## Ca3GeSi2O9 (P-1)
r2SCAN meta-GGA results
volume: 13.6 Å³ per atom